When H interstitial in amorphous InGaZnO$_{4}$ (cooling rate 270 K/ps) (number of atoms: 168, sample index: 2, Fermi level: CBM, reference: ½H$_{2}$) is calculated with HSE06 hybrid DFT (remark: a learned potential made the glass; the activation energy is too high, to judge by measurements), the lowest formation energy plus long-range migration barrier (charge +1) is 0.31 eV.